h-BN, B-Mg pair (B_N–Mg_B), at the measured lattice, charge 0, spin 1/2, about C1 symmetry; DFT-HSE06; spin population summed over all B atoms: 0.71 electrons; spin population summed over all Mg atoms: 0.07 electrons; spin population summed over all N atoms: 0.21 electrons